DFT results

Compound & Case & Method & Remark & Result \\
\hline
a-HfSiO4 & reaction Si-O + CH3OH → Si-OCH3 + H-O of one molecule with one Si-O bond, at one 1.6 Å bond picked for a low transition state, with the attacked Si bonded to 4 O, and the leaving O to 1 Si and 1 Hf at an angle of 151° to the bond & r2SCAN+rVV10 & a learned potential made the glass; other bonds change too & ZPE correction to the energy of the unreacted molecule next to the bond (relative to the free gas and bare glass) 0.10 eV \\
amorphous SiOCN with 11 at.% H (Si40O40N18C10H14 model) & reaction Si-N + HBr → Si-Br + H-N of one molecule with one Si-N bond, at one 1.75 Å bond picked for a low transition state and for a low product, with the attacked Si bonded to 2 O and 2 N, and the leaving N to 3 Si at angles of 125° and 126° to the bond & r2SCAN+rVV10 & the glass is a bond-switching model & ZPE correction to the energy of the unreacted molecule next to the bond (relative to the free gas and bare glass) 0.03 eV; zero-point energy correction to the reaction energy (relative to the free gas and the empty glass) 0.16 eV \\